cubic ZrC in Fm-3m, no. 225, Mn solute, rich limits set by the pure elements or spontaneous vacancies, ignoring other compounds by RPBE on r2SCAN geometries (remark: the same calculation in r2SCAN missed its lab check; this route is in doubt) -> equilibrium activation energy for diffusion by the Zr vacancy mechanism, relative to its most stable site (Zr-rich limit) 9.83 eV, Q (V_C mechanism, equilibrium, Zr-rich, from the most stable site) 3.71 eV, Q (V_Zr mechanism, equilibrium, C-rich, from the most stable site) 8.96 eV, equilibrium activation energy for diffusion by the C vacancy mechanism, relative to its most stable site (C-rich limit) 6.34 eV